Computed values

rev-vdW-DF2 run on HCl adsorbate on the IrAl(110) slab with mixed Al–Ir termination and a pre-existing Cl adlayer of 7.8 atoms/nm², 1.02 nm² cell finished: d(Cl–H) in the adsorbate = 1.30 angstrom
rev-vdW-DF2 run on HCl on Si-terminated CoSi2(111) with 10.8 H atoms per nm² preadsorbed, 1.12 nm² cell finished: d(Cl–H) in the adsorbate = 1.31 angstrom